Computed values

compound & case & functional & remark & result \\
\hline
interstitial oxygen close to the interface between Al$_{2}$O$_{3}$ and Al$_{0.25}$Ga$_{0.75}$N(0001) & 0.5 Å into the Al0.25Ga0.75N from interface 1, the Ga face, (0001), of Al0.25Ga0.75N against Al2O3, bonded to 1 Al + 3 Ga at charge +2, bonded to 1 Al + 2 Ga at charge -2 & HSE06 & one site in one model; includes a wider rearrangement of the stack; the defect moves or rebonds away from this site; its depth differs with its charge; this method missed its lab check & effective U for charge state 0 1.99 eV; effective U for charge state -1 -0.30 eV \\
GaAs & vacancy–H complex ($\mathrm{V_{As}}$–$\mathrm{H_{i}}$), N↑ − N↓ equivalent to 1 μB at q = -1 and 0 μB at q = -2 & HSE06 & one charge is never the lowest (negative U); the same atoms are lower as another defect; such energies were too low in their lab check & Franck-Condon photoionization energy for electron release from charge -2 0.73 eV; classical (Franck-Condon) emission energy for radiative hole capture at charge -2 0.62 eV \\